First-principles data

the gas-phase dissociation OsCp → Os + Cp; PBE0-D3(BJ)//ωB97X-D3(BJ) (remark: not checked against measurements; a structure keeps a stray imaginary mode); BDE at 0 K 3.47 eV
gas-phase dissociation MgCl(OSiMe3) → MgCl + OSiMe3; PBE0-D3(BJ)//ωB97X-D3(BJ) (remark: not checked against measurements); BDE at 0 K 4.66 eV
the gas-phase dissociation SnMe3(acac) → SnMe2(acac) + CH3, acac: acetylacetonato; r2SCAN-D4//ωB97X-D3(BJ) (remark: not checked against measurements); BDE at 0 K 2.51 eV
vapor-phase Zr(SH) splitting into one zirconium atom and SH; r2SCAN-D4//ωB97X-D3(BJ) (remark: not checked against measurements; a ground state's spin is unsure; an atom's spin-orbit lowering may be too small; the neutral has a lower form); BDE at 0 K 3.88 eV
dissociation of gaseous Sb(SH)₃ into Sb(SH)₂ and SH; CCSD(T)//ωB97X-D3(BJ) (remark: not checked against measurements); BDE at 0 K 2.52 eV
the gas-phase dissociation SeCl(NHMe) → SeCl + NHMe; CCSD(T)//ωB97X-D3(BJ) (remark: not checked against measurements); BDE at 0 K 2.52 eV
gas-phase dissociation cyclopentanone → C5H7O (SMILES O=C1[CH]CCC1) + H; B2GP-PLYP-D3(BJ)//ωB97X-D3(BJ) (remark: not checked against measurements); BDE at 0 K 3.83 eV
gas-phase bond fission of BFI₂ yielding BI₂ + F; PBE0-D3(BJ)//ωB97X-D3(BJ) (remark: not checked against measurements); BDE at 0 K 6.72 eV
the gas-phase dissociation MgCl(NHMe) → Mg(NHMe) + Cl; PBE0-D3(BJ)//ωB97X-D3(BJ) (remark: not checked against measurements); BDE at 0 K 4.70 eV
gas-phase dissociation GaMe2(OH2) → GaMe(OH2) + CH3; CCSD(T)//ωB97X-D3(BJ) (remark: not checked against measurements); BDE at 0 K 1.47 eV
dissociation of gaseous BCl(NH₂) into BCl and NH₂; B2GP-PLYP-D3(BJ)//ωB97X-D3(BJ) (remark: not checked against measurements); BDE at 0 K 4.14 eV
gas-phase bond fission of SiH₂I yielding SiHI + H; PBE0-D3(BJ)//ωB97X-D3(BJ) (remark: not checked against measurements); BDE at 0 K 2.57 eV